DFT (PBEsol) gives LuMnCoB2 (I-4m2) a phonon-limited resistivity at 300 K along the best direction of 23.03 μΩ cm, a mean spin polarisation of a current that phonons alone scatter of 40 %, a size of the mean spin polarisation of a current that phonons alone scatter of 40 % and a largest spin polarisation along any direction of a current that phonons alone scatter of 78 %.
DFT (PBEsol) predicts that ScMgH4 (P4/mmm) has a phonon-limited resistivity at 300 K along the best direction of 11.23 μΩ cm, a ratio of the highest to the lowest resistivity by direction of 1.89 and a resistivity at 300 K of a square wire 8 nm wide of 19.1 μΩ cm.
DFT (PBEsol) predicts that HgPd3CsS2 (R-3m, no. 166) has a phonon-limited resistivity at 300 K along the best direction of 6.21 μΩ cm and a ratio of the highest to the lowest resistivity by direction of 444.16.
DFT (PBEsol) predicts that AlThLa2 (Cmcm, no. 63) has a phonon-limited resistivity at 300 K along the best direction of 140.50 μΩ cm, a ratio of the highest to the lowest resistivity by direction of 1.44, a phonon-limited resistivity at 77 K by Ziman's formula of 39.85 μΩ cm, a rise of the phonon-limited resistivity with temperature at 300 K of 0.34 % per K, a Drude lifetime of the electrons at 300 K of 3.0 fs and a plasma energy in PBEsol of 3.09 eV.
DFT (PBEsol) predicts that BiY2CaPo2 (P-3m1, no. 164) has a phonon-limited resistivity at 300 K along the best direction of 24.35 μΩ cm, a ratio of the highest to the lowest resistivity by direction of 2.72, a phonon-limited resistivity at 77 K by Ziman's formula of 6.02 μΩ cm, a rise of the phonon-limited resistivity with temperature at 300 K of 0.35 % per K, a Drude lifetime of the electrons at 300 K of 16.9 fs and a plasma energy in PBEsol of 3.06 eV.
r2SCAN meta-GGA predicts that BiIn (P4/nmm, no. 129) has a phonon-limited resistivity at 300 K along the best direction of 40.64 μΩ cm.
DFT (PBEsol) predicts that Fe4Al (R-3m) has a phonon-limited resistivity at 300 K along the best direction of 19.12 μΩ cm, a mean spin polarisation of a current that phonons alone scatter of 48 %, a size of the mean spin polarisation of a current that phonons alone scatter of 48 % and a largest spin polarisation along any direction of a current that phonons alone scatter of 50 %.
DFT (PBEsol) predicts that IrCaH3 (Pm-3m, no. 221) has a phonon-limited resistivity at 300 K along the best direction of 2.33 μΩ cm, a ratio of the highest to the lowest resistivity by direction of 1.00, a phonon-limited resistivity at 77 K by Ziman's formula of 0.25 μΩ cm, a rise of the phonon-limited resistivity with temperature at 300 K of 0.60 % per K, a Drude lifetime of the electrons at 300 K of 43.0 fs and a plasma energy in PBEsol of 6.99 eV.
DFT (PBEsol) gives Zr2CN (R-3m) a phonon-limited resistivity at 300 K along the best direction of 11.59 μΩ cm, a ratio of the highest to the lowest resistivity by direction of 1.01, a phonon-limited resistivity at 77 K by Ziman's formula of 0.69 μΩ cm, a rise of the phonon-limited resistivity with temperature at 300 K of 0.48 % per K, a Drude lifetime of the electrons at 300 K of 10.0 fs and a plasma energy in PBEsol of 6.49 eV.
DFT (PBEsol) predicts that ThRh3B (Pm-3m) has a phonon-limited resistivity at 300 K along the best direction of 11.62 μΩ cm, a ratio of the highest to the lowest resistivity by direction of 1.00, a phonon-limited resistivity at 77 K by Ziman's formula of 1.89 μΩ cm, a rise of the phonon-limited resistivity with temperature at 300 K of 0.376 % per K, a Drude lifetime of the electrons at 300 K of 65.8 fs and a plasma energy in PBEsol of 2.53 eV.
DFT (PBEsol) predicts that CdBa (Pm-3m, no. 221) has a phonon-limited resistivity at 300 K along the best direction of 22.99 μΩ cm, a ratio of the highest to the lowest resistivity by direction of 1.00 and a resistivity at 300 K of a square wire 8 nm wide of 34.2 μΩ cm.
r2SCAN meta-GGA predicts that Ni2InSb (Pmma) has a phonon-limited resistivity at 300 K along the best direction of 6.33 μΩ cm, a ratio of the highest to the lowest resistivity by direction of 2.25, a phonon-limited resistivity at 77 K by Ziman's formula in r2SCAN of 1.62 μΩ cm, a rise of the phonon-limited resistivity with temperature at 300 K in r2SCAN of 0.356 % per K, a Drude lifetime of the electrons at 300 K in r2SCAN of 18.0 fs and a plasma energy in r2SCAN of 5.38 eV.